orthorhombic PF$_3$ [Ama2], biaxial ε$_∥$ = +1.5%, (100) plane by r2SCAN+D3(BJ) (remark: doubtful) → m$_h$* (harmonic average over directions) 5.918 m_0
monoclinic K$_2$PbCl$_4$ [C2/m] by WC → m$_h$* (harmonic average over directions) 1.176 m_0, Voigt–Reuss–Hill shear modulus 8.23 GPa, VRH Young's modulus 21.24 GPa, ν$_{VRH}$ 0.290, speed of sound (longitudinal, polycrystalline) 2.910 km s⁻¹
C10H6O6 [C2/c], at 6 GPa by rVV10 (remark: doubtful) → m$_h$* (harmonic average over directions) 1.541 m_0
C14H8Hg2I4S6 [P-1], +2.25% biaxial strain in the (001) plane, other dimensions held by r2SCAN+D3(BJ) (remark: doubtful) → m$_h$* (harmonic average over directions) 2.404 m_0
P2WO6 [C2/m] by r2SCAN (remark: doubtful) → m$_h$* (harmonic average over directions) 2.322 m_0
triclinic Ga$_2$SnSi$_3$O$_{11}$ [P1], using the Al$_2$SnSi$_3$O$_{11}$ cell parameters by r2SCAN+D3(BJ) (remark: doubtful) → m$_h$* (harmonic average over directions) 7.155 m_0
monoclinic C$_2$H$_6$O$_6$ [P2$_1$/c], P = 1.5 GPa by optPBE-vdW (remark: doubtful) → m$_h$* (harmonic average over directions) 1.680 m_0
rhombohedral NaHgN$_3$O$_6$ [R3] by LDA (remark: doubtful) → m$_h$* (harmonic average over directions) 2.039 m_0
orthorhombic InAlSe$_3$ [Cmc2$_1$] by rev-vdW-DF2 → m$_h$* (harmonic average over directions) 0.631 m_0
rhombohedral InGa$_3$Al$_3$As$_7$ [R3m] by r2SCAN+D4 → m$_h$* (harmonic average over directions) 0.249 m_0
Y4Hf3Si3O18 [Cm] by PBEsol → m$_h$* (harmonic average over directions) 1.593 m_0
VCdI4 [C2/m] by r2SCAN+D3(BJ) → m$_h$* (harmonic average over directions) 2.289 m_0, maximum atom-resolved spin moment 2.655 μ_B